Ni2Nb in P6/mmm; DFT-LDA; average volume per atom 12 Å³/atom
Ni2Ag3 in R-3m; r2SCAN+rVV10; average volume per atom 14 Å³/atom